DFT results

| Compound | Symmetry | Method | Electronic band gap Eg at the r²SCAN+SOC level [eV] |
|---|---|---|---|
| AgRh(CO3)2 | P63/m | r2SCAN with spin-orbit coupling | 2.02 |